Computed values

r2SCAN gives Cs3Na2Cl3IBr in I-4m2, No. 119 an electron effective mass m* of 0.43 m0.